Computed values

inward diffusion of N at the Si-terminated hexagonal MoSi2(10-11) surface, 1.4 N atoms/nm², from its most stable site on the surface to that up to 2.15 Å deep / RPBE + harmonic transition-state theory on rescaled rev-vdW-DF2 geometries and vibrations (remark: not checked against measurements) / rate constant at 200 °C expressed as log₁₀(k/s⁻¹): -0.8 / rate constant at 300 °C expressed as log₁₀(k/s⁻¹): 1.6 / rate constant at 400 °C expressed as log₁₀(k/s⁻¹): 3.3
amorphous InGaZnO4, O atom (bonded to 2 In and 1 Ga; 3.91 Å from the defect) at an O vacancy holding one H (charge -1; as H on metal; the missing O was bonded to 1 Ga and 2 Zn; nearest metals Ga at 1.7 Å, Zn at 1.9 Å, Zn at 2.1 Å, Ga at 3.2 Å and Ga at 3.6 Å) / HSE06 on r2SCAN geometries (remark: such values missed their lab check; a learned potential made the glass; it may ionize in a larger cell; metals trap two of the electrons, and in HSE06 such forms are almost never as stable as charge +1) / C_Q(¹⁷O): -5.21 MHz
amorphous SiO2 with 4.1 OH per nm², reaction O-H* + Hf(OiPr)4 → O-Hf(OiPr)3* + iPrOH (Hf(OiPr)4 = tetraisopropoxohafnium) at a full inhibitor layer of acetic acid (bound by AcOH + OH* → C2H3O2* + H2O; 3.4 per nm²), 1.45 nm² cell / ωB97M-V//r2SCAN+rVV10 (remark: not checked against measurements; one patch of a glass that a learned potential made; the slab has a lower form) / adsorbed-product state energy with respect to the isolated reactants: -1.37 eV
F⁻ coordination to aqueous [TiF(H2O)5]²⁺ forming [TiF2(H2O)4]⁺ and releasing H2O / PBE0-D3(BJ)/SMD//B3LYP-D4 with 12 explicit outer waters (remark: the same calculation in ωB97M-V/SMD missed its lab check; the method's mean absolute error on like measurements is 2.2 log units) / lg K for complex formation at 25 °C: 5.0